Calculated properties

[r2SCAN meta-GGA] amorphous In-Zn-O with In:Zn = 1:3, Zn atom (bonded to 4 O; 2.40 Å from the defect) at interstitial H (charge +1; as a hydroxyl; nearest metals Zn at 2.4 Å, In at 2.5 Å, Zn at 2.5 Å, In at 2.6 Å and Zn at 3.0 Å) (remark: not checked against measurements; a learned potential made the glass; without the cell's charged background, about 0.2 eV higher per unit of positive charge; with the core hole its sign may differ): initial-state Zn 1s binding-energy shift (relative to its element's mean in the defect-free film) = 0.05 eV, initial-state Zn 1s binding-energy shift (relative to the same atom without the defect) = 0.37 eV
[r2SCAN meta-GGA] amorphous In-Zn oxide (In:Zn = 1:5), Zn atom (bonded to 4 O; to 3 O without the defect; 3.71 Å from the defect) at interstitial H (charge -1; as H on metal; nearest metals Zn at 1.7 Å, Zn at 1.7 Å, Zn at 1.7 Å, Zn at 3.3 Å and Zn at 3.4 Å) (remark: not checked against measurements; a learned potential made the glass; usually not the lowest form at this charge; without the cell's charged background, about 0.2 eV higher per unit of positive charge; with the core hole its sign may differ): initial-state Zn 1s binding-energy shift (relative to its element's mean in the defect-free film) = 0.00 eV, initial-state Zn 1s binding-energy shift (relative to the same atom without the defect) = -0.45 eV